1. monoclinic Ba3Cu4Ga2 (C2/m, #12): r²SCAN free-carrier plasma frequency 2.87 eV, RMS Fermi velocity 3.57 ×10⁵ m/s, ρλ 24.6 ×10⁻¹⁶ Ω m², minimum plasma energy ħω_p 1.60 eV, max. plasma freq. 4.20 eV, best-axis ρλ 14.0 ×10⁻¹⁶ Ω m²
2. Zr2Au3Al5 (Cmc21): r²SCAN cell volume per atom 17.6 A^3/atom
3. tetragonal Y2CuGa (P4/mmm, #123): r²SCAN ε′(633 nm) 1.7, ε2 at 633 nm 17
4. LiMoP2O7 (P21): r2SCAN+U electron effective mass along the b axis 2.2 m₀, me* at 9° from the ab-plane normal 2.4 m₀, electron effective mass at 9° from the a axis 4.3 m₀